First-principles data

Formula	Space group	experiment	Theory	Computed band gap [eV]
CuAlSnSe4	I-4	CuAlSnSe4 (tetragonal): band gap 1.9 eV	HSEsol	1.32
Au2ThF6	Ibam	-	HSE06	2.24
ZnIn2S4	Cm	ZnIn2S4 (phase not stated): band gap 2.4 eV	PBE	0.95
NaCu2AuO4	P42/mmc	-	r2SCAN	0.00
Rb2TcNCl5	I4/mmm	-	r2SCAN+rVV10	1.29
MgInAlTe4	I-4	-	HSEsol	1.80
Ni2VSi	I4/mmm	-	r2SCAN	0.00
Ba3Sb2	Cmcm	-	r2SCAN	0.83